First-principles data

With r²SCAN, we obtain for an O atom (bonded to 1 In, 2 Ga and 1 Zn; 2.84 Å from the defect) at an O vacancy holding one H (charge +1; as H on metal; the missing O was bonded to 2 In and 1 Ga; nearest metals Ga at 1.9 Å, In at 2.1 Å, In at 2.5 Å, Ga at 3.5 Å and In at 3.5 Å) in a-InGaZnO4 (cooling rate 270 K/ps) (remark: not checked against measurements; a learned potential made the glass; without the cell's charged background, about 0.2 eV higher per unit of positive charge; with the core hole its sign may differ) an O 1s binding energy shift without final-state effects, relative to the O average in the defect-free film of 0.60 eV and an initial-state O 1s core-level binding energy shift relative to the same atom in the defect-free structure of 0.02 eV.
Calculations on the reaction N-H* + HfCp(NMe2)3 → N-Hf(C5H5)(NMe2)2* + HNMe2 (HfCp(NMe2)3 = (cyclopentadienyl)tris(dimethylamido)hafnium) on a-Si3N4 surface at coverages of 4.3 nm⁻² for F and 4.3 nm⁻² for NH (1.16 nm² cell) with ωB97M-V//r²SCAN+rVV10 (remark: not checked against measurements; its edge-sharing tetrahedra may be unusually reactive; one patch of a glass that a learned potential made; other bonds change too; the slab has a lower form) yield an E(adsorbed products) − E(separated reactants) of -1.81 eV, a ΔE_r for non-interacting reactants going to non-interacting products of -0.78 eV and a product desorption energy of 1.04 eV.
Calculations on the step in which adsorbed Sc(C2H5)Cl2 and adsorbed H react to give adsorbed ScCl2 and adsorbed C2H6 on Al/Sc-terminated Al3Sc(111) with harmonic transition-state theory on rev-vdW-DF2 (remark: this method missed its lab check on barriers) yield a log10 k_fwd (s⁻¹ per site, unit coverages) at 200 °C of 0.2, a log10 k_fwd (s⁻¹ per site, unit coverages) at 300 °C of 2.6, a log10 k_fwd (s⁻¹ per site, unit coverages) at 400 °C of 4.3 and a log10 of the reverse rate constant in s⁻¹ at 300 °C, per site at unit coverages of 2.5.
Calculations on a freestanding (0001) thin film (t = 3.02 nm) of hexagonal MoP [P-6m2] (19 atomic layers, both faces Mo-terminated, 300 K, current along [11-20]) with PBEsol + non-self-consistent spin-orbit coupling on rescaled r²SCAN geometries (remark: not checked against measurements) yield a Sharvin conductance per unit width with E_F shifted by -0.2 eV of 23.0 G₀/nm, a Sharvin conductance per unit width with E_F shifted by -0.1 eV of 24.3 G₀/nm, a Sharvin conductance per unit width with E_F shifted by +0.1 eV of 21.7 G₀/nm and a Sharvin conductance per unit width with E_F shifted by +0.2 eV of 21.0 G₀/nm.
With optB88-vdW//rev-vdW-DF2, we obtain for the reaction Al(C2H5)* → Al* + C2H5* on Al-terminated γ-TiAl(110) (remark: this method puts whole depositions too far uphill) a reaction energy with each species adsorbed separately of 1.02 eV.
With ωB97M-V//r²SCAN+rVV10, we obtain for SiH3(NMe2) adsorbed on hydroxylated monoclinic HfO2(001), with 7.6 bridging OH per nm² (coverage 0.95 per nm², intact) (remark: not checked against measurements; partly dissociated, with a bond stretched by over 18%) an adsorption energy E_ads (negative = exothermic) of -1.06 eV.
Calculations on an O atom (of a hydroxyl; neighbours Zn at 2.00 Å (which has 4 O), Ga at 2.01 Å (6 O), In at 2.31 Å (6 O); H at 0.975 Å; 0.98 Å from the defect) at interstitial H (charge -1; as a hydroxyl; nearest metals Ga at 2.4 Å, In at 2.4 Å, Zn at 2.5 Å, Zn at 2.7 Å and In at 3.1 Å) in amorphous In-Ga-Zn-O (In:Ga:Zn = 2:2:1) with r²SCAN ΔSCF (remark: a learned potential made the glass; metals trap two of the electrons, and in HSE06 such forms are almost never as stable as charge +1; includes a lasting rearrangement of the glass; without the cell's charged background, about 0.2 eV higher per unit of positive charge) yield an O 1s core-level binding energy shift relative to the O average in the defect-free film of 1.22 eV.
With RPBE//r²SCAN+rVV10, we obtain for an inhibitor layer of methoxytrimethylsilane (bound by SiMe3(OMe) → SiC4H11O* + ½ H2) on TiN (100), bare (1.78 nm² cell) (remark: r2SCAN+rVV10 missed its lab check on layers' densities and losses; its electronic state is in doubt; this layer may not form) a ΔE per molecule added, θ = 0 → 0.6 nm⁻² of 0.68 eV, a ΔE per molecule added, θ = 0.6 → 1.1 nm⁻² of 0.82 eV, a ΔE per molecule added, θ = 1.1 → 1.7 nm⁻² of 0.58 eV, a ΔE per molecule added, θ = 1.7 → 2.2 nm⁻² of 0.89 eV and a ΔE per molecule added, θ = 2.2 → 2.8 nm⁻² of 2.93 eV.
Calculations on the gas-phase dissociative ionization e⁻ + SnCl2(NMe3) → SnCl2 + NMe3⁺ + 2 e⁻ with r²SCAN-D4//ωB97X-D3(BJ) (remark: not checked against measurements) yield a thermochemical reaction threshold ΔE(0 K) of 8.62 eV.
With optB86b-vdW, we obtain for MoSe2 (6 ML, layer sequence AbA BcB AbA BcB AbA BcB) (sites lettered from the bottom, anions in capitals) (remark: not checked against measurements) an out-of-plane distance between the interfacial atomic planes of layers 1 and 2 from the bottom of 3.166 Å, an out-of-plane distance between the interfacial atomic planes of layers 2 and 3 from the bottom of 3.167 Å, an out-of-plane distance between the interfacial atomic planes of layers 3 and 4 from the bottom of 3.168 Å, an out-of-plane distance between the interfacial atomic planes of layers 4 and 5 from the bottom of 3.167 Å and an out-of-plane distance between the interfacial atomic planes of layers 5 and 6 from the bottom of 3.167 Å.
Calculations on Ca on Si's site in zinc-blende GeSi [F-43m] (ordered model, neutral, Ca relaxed off the site, 1e20 defects/cm³) with HSE06 (partly with r²SCAN force constants) + T-matrix and Boltzmann transport (remark: the same calculation in r2SCAN missed its lab check; rough, as its electronic state depends on the k-points; the real, disordered material conducts heat much less well; rough, as it relaxed to another structure than r2SCAN's; that move may be an artifact of one k-point; rough, as its distortion may be an artifact of one k-point) yield a phonon thermal conductivity at 200 K of 32.3 W m⁻¹ K⁻¹, a phonon thermal conductivity at 400 K of 21.1 W m⁻¹ K⁻¹ and a phonon thermal conductivity at 600 K of 17.0 W m⁻¹ K⁻¹.
Calculations on a substitutional manganese atom in Si-I with HSE06 yield a distance between Mn and its nearest neighbor Si in the +1 charge state of 2.46 Å, a distance of the Mn atom from the lattice site, charge +1 of 0.10 Å, a distance between Mn and its nearest neighbor Si in the 0 charge state of 2.43 Å, a distance of the Mn atom from the lattice site, charge 0 of 0.01 Å, a distance between Mn and its nearest neighbor Si in the -1 charge state of 2.41 Å and a distance of the Mn atom from the lattice site, charge -1 of 0.04 Å.